* K2TiBr4I2 [C2/m], (001) surface, 18.7 Å film: HSE12 ionization energy 6.9 eV
* Ti2VMo2 [R-3m]: r²SCAN cell parameter a 4.424 Å, unit-cell parameter c 13.62 Å, calculated density 7.304 g cm⁻³, mean NN distance 2.649 Å, closest atom–atom distance 2.597 Å
* WC-type HfS [P-6m2], (11-20) surface, 11.7 Å film: DFT-LDA average DOS within approximately ±0.2 eV of the Fermi level 0.676 states/eV per atom
* In7AsSb6 [R3m]: r²SCAN cell parameter a 4.594 Å, unit-cell parameter c 78.72 Å
* Pd3Ni [I4/mmm], (100) surface, 7.6 Å film: MS1 (remark: doubtful: it includes the strain energy of another functional's geometry) surface energy 1.7 J m-2
* Mg3MoO6 [R3, #146], neutral Mo vacancy (V_Mo), 70 atoms per supercell: DD-RSH-CAM (remark: doubtful) calculated largest gap near EF 4.043 eV
* In6N3PAs2 [P31m], (10-10) surface, 5.8 Å film: DFT-LDA ionization energy 5.2 eV
* Ag2STe2 [C2/m, #12], (010) slab, 8.5 Å thick layer: vdW-DF2 (remark: doubtful: it includes the strain energy of another functional's geometry) surface energy 0.3 J m-2
* AgGaLaSc [F-43m, #216]: HISS average DOS within approximately ±0.2 eV of the Fermi level 0.521 states/eV per atom, ⟨vF⟩ 4.088 10⁵ m/s
* B4PAs2Sb [Pmm2], neutral P vacancy, 32-atom cell: r²SCAN average outward breathing displacement of the defect's nearest neighbours 0.273 Å, greatest distance moved by any host atom 0.289 Å
* La6PtSe5 [C2/m, #12]: PET-OMat-S (machine-learned potential) bulk modulus K 64 GPa
* layered perovskite potassium tetrafluorozincate: HISS calculated bandgap 7.8 eV
* Hf3S4SeTe [Cm, #8], isolated sheet, 1 ML: r²SCAN+D3(BJ)-ATM electron affinity (EA) 4.9 eV
* Cu2Ga9Y3 [C2/m, #12], Sn dopant on a Ga site (Sn_Ga) (6-fold site), 1 out of 18: HSE average DOS within approximately ±0.4 eV of the Fermi level 0.268 states/eV per atom
* Ni6S2Si [I4mm, #107]: HISS average DOS within approximately ±0.2 eV of the Fermi level 0.378 states/eV per atom
* AlCuPt2 [Pmmm, #47], Ag dopant on a Cu site (Ag_Cu), 1 out of 8: GGA-PBEsol substitution energy E_sub 0.7 eV
* Ba2MnSe6Ti [P-3m1, #164], (10-10) slab, 6.0 Å thick layer: PBEsol+DMFT (remark: not the ground state) maximum long-time d-shell magnetic moment in the paramagnetic phase 2.948 Bohr magnetons, maximum instantaneous local moment of a d shell 3.219 Bohr magnetons
* Au3La2Pd2 [C2/m, #12], neutral Pd vacancy (V_Pd), 28-site supercell, all Δμ = 0 relative to the elemental phases: HSE (remark: doubtful: it includes the strain energy of another functional's geometry) formation enthalpy 1.3 eV
* dicobalt boride (Co2B) [I4/mcm, #140], Sb dopant on a Co site (Sb_Co), 1 out of 16: r²SCAN average DOS within approximately ±0.4 eV of the Fermi level 0.597 states/eV per atom, spin polarization P close to the Fermi level -54.80 %, largest single-site spin moment (m_max) 1.584 Bohr magnetons
* Ca3InMg [Cmcm, #63]: mBEEF (remark: doubtful: it includes the strain energy of another functional's geometry) formation energy per atom -0.3 eV/atom
* CaIn7Pd2 [I4/mmm, #139], (100) slab, 4.6 Å thick layer: HSE average DOS within approximately ±0.2 eV of the Fermi level 0.578 states/eV per atom
* ordered Sn0.5Ge2Si0.5N4 [I-4, #82], Al dopant on a Ge site (Al_Ge), 1 out of 8: HSE (remark: doubtful: the run may have ended in a false, metastable or unconverged electronic or spin state) substitution energy E_sub -0.8 eV
* CsLi2Sb [Pmmn, #59], (100) slab, 4.8 Å thick layer: HISS+SOC electron affinity (EA) 1.5 eV
* magnesium orthosilicate (Mg2SiO4) [Cmc21, #36], B dopant on a Si site (B_Si), 1 out of 6: DD-RSH-CAM (remark: doubtful) calculated largest gap near EF 5.821 eV [experiment: undoped Mg2SiO4 (forsterite, Pnma): band gap 8.7 eV (300 K, normal-incidence specular reflectance)]